Simulation summary

PdAu2Sn4 [R-3m, No. 166], +1% uniaxial strain along [0001] / r2SCAN+SOC / volume: 23 Å³ per atom